Computed values

aqueous oxidation of the Ge-Ge bond of GeH2(GeH3)-GeH3 (a cluster model of germanium) by H2O2 with NH3, +3 explicit H2O, [preassociated etchant] = 1 M, one-step oxidation; ωB97M-V/SMD//B3LYP-D4 (remark: this method missed its lab check); Gibbs energy of the reactant complex relative to the separated reactants (25 °C) 24.0 kJ/mol; Gibbs energy of the product complex relative to the separated reactants (25 °C) -319.7 kJ/mol
a-HfO2 slab with 6.7 surface OH per nm², reaction O-H* + Ru(PhEt)(Et-chd) → O-Ru(Et-chd)(PhEt·H)* (Ru(PhEt)(Et-chd) = (1-ethyl-1,4-cyclohexadiene)(ethylbenzene)ruthenium), 1.19 nm² periodic slab, gas held at 10 Pa; transition-state theory on optB88-vdW//r2SCAN+rVV10 (remark: r2SCAN+rVV10 missed its lab check on sticking probabilities; a lower path may exist; crowded by its periodic images; one patch of a glass that a learned potential made; with estimated vibrations); log10 of the rate constant of the reaction from the adsorbed state in s⁻¹ (250 °C) -5.2
gas-phase electron-impact dissociative ionization FeBr(CO)3 + e⁻ → Br⁺ + Fe(CO)3 + 2e⁻; PBE0-D3(BJ)//ωB97X-D3(BJ) (remark: not checked against measurements; a ground state's spin is unsure); thermochemical threshold energy at 0 K 14.75 eV
reactant complex of the gas-phase ligand exchange TiCpCl3 + AlH3 → TiHCpCl2 + AlH2Cl, calculated as a singlet; ωB97X-D3(BJ); Ti-Cl distance (bond that the reaction breaks) 2.30 Å; Ti-Cl Mayer bond order (bond that the reaction breaks) 0.85; Al-H distance (bond that the reaction breaks) 1.60 Å; Al-H Mayer bond order (bond that the reaction breaks) 0.93; Ti-H distance (bond that the reaction forms) 3.62 Å; Ti-H Mayer bond order (bond that the reaction forms) 0.00
gas-phase reaction LaCp2(vinyl) → LaCp2 + vinyl; a collision-limit estimate on PBE0-D3(BJ) (remark: not checked against measurements); log10 of an upper bound on the high-pressure rate constant in s⁻¹ (200 °C) -16.4; log10 of an upper bound on the high-pressure rate constant in s⁻¹ (300 °C) -10.4; log10 of an upper bound on the high-pressure rate constant in s⁻¹ (400 °C) -6.1
AbA BcB CaC BcB stacked MoS2 multilayer (layer number N = 4), stacking listed bottom to top, anions in uppercase; optB86b-vdW (remark: not checked against measurements); mean electrostatic potential at layer 2's atoms minus layer 1's (from the bottom) -50.2 mV; mean electrostatic potential at layer 3's atoms minus layer 2's (from the bottom) -57.8 mV; mean electrostatic potential at layer 4's atoms minus layer 3's (from the bottom) 48.6 mV
gas-phase dissociative ionization e⁻ + ZnEtCl → ZnCl + C2H5⁺ + 2 e⁻; ωB97M-V//ωB97X-D3(BJ) (remark: not checked against measurements); thermochemical threshold energy at 0 K 10.95 eV
HfZrO4 (Pc), Pt on Hf's site, net spin 1 μB at charge -5 and 0 μB at charge -6; DD-r2SCAN (remark: it has rearranged away from the named sites; one charge is never the lowest (negative U); an unsure charge correction); transition level above valence band (-5/-6) 4.61 eV; transition level below conduction band (-5/-6) 1.72 eV
gaseous Si(allyl)F3⁻, doublet, anion of: (allyl)trifluorosilane; ωB97X-D3(BJ) (remark: the ion is at best metastable); smallest F-Si-allyl angle 104 degrees; largest F-Si-allyl angle 133 degrees
a-GeO2, reaction Ge-O + H2 → Ge-H + H-O of one molecule with one Ge-O bond, single reaction site chosen for low ETS and low E_product, 1.77 Å bond, first shell of attacked Ge: 4 O, of leaving O: 2 Ge, θ(Ge–O–Ge) = 114°; r2SCAN+rVV10 (remark: barely checked against measurements; a learned potential made the glass; probably about 0.2 eV too low, to judge by coupled cluster on molecules; reducing the cations instead may be far more favourable); transition-state energy (relative to the free gas and the empty glass) 1.33 eV; activation barrier (from the molecule's lowest state beside the bond) 1.15 eV
gaseous GeH(CF3), name: hydrido(trifluoromethyl)germanium; ωB97M-V//ωB97X-D3(BJ); ground-state spin multiplicity 1
amorphous phase of In-Ga-Zn-O with 5:1:6 cation stoichiometry, Zn atom (bonded to 4 O at 1.93 to 2.01 Å) (the lower in coupling of 2 such), pristine, quenched model 1; LAK on r2SCAN geometries (remark: such values missed their lab check; a learned potential made the glass); quadrupole coupling C_Q of ⁶⁷Zn -11.2 MHz
wurtzite GaN with 8.33% Y on the cation sublattice, (0001) layer, +2% biaxial strain, one quasi-random Ga44Y4N48 structure, lowest polarization-inversion path found with no constraint on the path, 48 formula units; HSE06 on r2SCAN+rVV10 geometries (remark: not checked against measurements); switching barrier 85.5 meV per formula unit
reaction Ru(acac)2(CO)2* → Ru(CH3C(O)CHC(CH2)O)(acac)(CO)2* + H* on Ru(0001) precovered with 1.3 acac per nm², 1.59 nm² cell, acac: acetylacetonate; r2SCAN+rVV10//rev-vdW-DF2 (remark: the same calculation in rev-vdW-DF2 missed its lab check on clean surfaces' barriers; the barrier may be too high, as the path starts above the reactants' lowest state); activation barrier from the adsorbed reactant 0.43 eV; energy of the transition state less that on the clean surface, both relative to the gas 0.53 eV
O interstitial in 3:1:2 (In:Ga:Zn) amorphous In-Ga-Zn oxide, charge -2, as an oxide ion, with O bonded to Zn at 1.93 Å, Zn at 1.95 Å, Zn at 1.99 Å, In at 2.24 Å; DFT-r2SCAN (remark: a learned potential made the glass); highest harmonic wavenumber of the defect's atoms, with the host held 549 cm-1; Bader charge of that O -1.30 e
polar orthorhombic (Pca21) HfO2 with Cd on 6.25% of the cation sites and compensating vacancies on 3.12% of the O sites, stress-free, one quasi-random Hf30Cd2O62 cell, uniform polarization reversal through the tetragonal structure; DFT (LDA) (remark: not checked against measurements; the tetragonal structure is distorted); switching barrier 57.2 meV per formula unit; energy of the reversed state relative to the start, with the dopants left in place 29.1 meV per formula unit; spontaneous polarization (half the charge switched along c) 48.6 μC/cm²
methylated amorphous SiO2 with 2.8 × 10¹⁴ Si-CH3/cm² and 1.4 × 10¹⁴ OH/cm² (SiOCH model), reaction C4H12NOSi* + H* → C4H13NOSi at a full inhibitor layer of bis(dimethylamino)dimethylsilane (bound by SiMe2(NMe2)2 + H* → SiC4H12N* + C2H7N; 0.7 per nm²), supercell area of 1.45 nm²; HSE06-D3(BJ)//r2SCAN+rVV10 (remark: r2SCAN+rVV10 missed its lab check on layers' densities and losses; from a constrained structure, not a true saddle; one patch of a glass that a learned potential made; the products lie above the transition state; the saddle may be that of another motion; the slab may have a lower form); activation barrier 5.95 eV
initially bare Al(110), after adsorbing 8.9 Cl per nm², 0.90 nm² cell; r2SCAN+rVV10 (remark: a rebuilt layer, which a real surface needn't reach); mean Bader charge before the modification (surface Al bonded to 1 Cl of the added atoms) -0.07 e; mean Bader charge after the modification (surface Al bonded to 1 Cl of the added atoms) 0.52 e; mean length of the intact back bonds to Al before the modification (surface Al bonded to 1 Cl of the added atoms) 2.787 Å; mean length of the intact back bonds to Al after the modification (surface Al bonded to 1 Cl of the added atoms) 2.798 Å
dimerized Si(100) (2×1) with a monolayer of H, one on each dimer atom, O atom (in H2O, which has no bond to the surface; bonded to 2 H; donating an H bond to O) of reacted H2O2 (split into O (on Si) and H2O (with no bond to the surface)), adsorption density 0.85 nm⁻²; HSE06 ΔSCF on r2SCAN+rVV10 geometries (remark: not checked against measurements; other products may be lower); core-level O 1s binding-energy shift (relative to O bonded to H and O in gaseous H2O2) -3.22 eV
amorphous InGaZnO4, O atom (of a hydroxyl; neighbours Ga at 1.96 Å (which has 5 O), Zn at 2.12 Å (4 O), In at 2.40 Å (5 O); H at 0.996 Å; 1.0 Å from the defect) at interstitial H (charge +1; as a hydroxyl; nearest metals Ga at 2.5 Å, Zn at 2.6 Å, Zn at 2.7 Å, In at 2.7 Å and Zn at 3.1 Å); LAK on r2SCAN geometries (remark: such values missed their lab check; a learned potential made the glass; the sign means little, as η is near 1); quadrupole coupling C_Q of ¹⁷O 4.84 MHz; field-gradient asymmetry η 1
amorphous phase of In-Ga-Zn-O with 1:3:2 cation stoichiometry, O atom (bonded to 1 In, 1 Ga and 1 Zn; to 1 In, 2 Ga and 1 Zn without the defect; 3.14 Å from the defect) at an O vacancy holding one H (charge +1; as H on metal; the missing O was bonded to 1 In, 1 Ga and 1 Zn; nearest metals Zn at 1.7 Å, Ga at 2.0 Å, In at 2.6 Å, Ga at 3.1 Å and Ga at 3.2 Å); LAK on r2SCAN geometries (remark: such values missed their lab check; a learned potential made the glass); quadrupole coupling C_Q of ¹⁷O -2.71 MHz
e + CuClBr → Br + CuCl+ + 2e (dissociative ionization, gas phase); ωB97M-V//ωB97X-D3(BJ) (remark: not checked against measurements); thermochemical threshold energy at 0 K 12.03 eV
gaseous Rh(N2)⁻, singlet, anion of: (dinitrogen)rhodium; PBE0-D3(BJ)//ωB97X-D3(BJ); electronic energy of the triplet relative to the singlet 0.28 eV
BCl3 adsorbate on the clean (110) surface of molybdenum, coverage 0.89 × 10¹⁴ cm⁻², molecular state; rev-vdW-DF2 (remark: the same calculation in r2SCAN+rVV10 missed its lab check; at best metastable, as a reacted form is lower in r2SCAN+rVV10); adsorption energy (negative if bound) -2.15 eV